Calculated properties

According to DFT (PBEsol), VAlO3 in R-3 has a N(E) within ~0.2 eV of E_F of 0.547 states/eV per atom, a spin polarisation near the Fermi level of 99.65 %, a largest local spin magnetic moment μ_spin of 1.453 μB and an energy relative to the R32 phase of -7.28 meV atom⁻¹.

According to rev-vdW-DF2, SiBC in P-6m2, hexagonal has a N(E) within ~0.2 eV of E_F of 0.208 states/eV per atom and a mean carrier speed at the Fermi energy of 12.78 10⁵ m/s.

At the revPBE level, MoAsBr in P-6m2, hexagonal shows a N(E) within ~0.2 eV of E_F of 0.899 states/eV per atom.

At the rev-vdW-DF2 level, GeInSbTe4 in R3m, rhombohedral (remark: doubtful) shows a N(E) within ~0.2 eV of E_F of 0.636 states/eV per atom.